DFT results

At the CCSD(T)//ωB97X-D3(BJ) level, dissociative electron ionisation of an isolated ReOBr molecule into ReBr⁺, atomic oxygen and 2 outgoing electrons (remark: not checked against measurements; some of this molecule's thresholds have a large triples correction; includes a large, rough spin-orbit shift) shows a thermodynamic threshold (T = 0 K) of 14.35 eV.
At the CCSD(T)//ωB97X-D3(BJ) level, the gas-phase dissociative ionization e⁻ + In(O2CH) → In + O2CH⁺ (rearranged) + 2 e⁻ (remark: not checked against measurements) shows a thermodynamic threshold (T = 0 K) of 12.03 eV.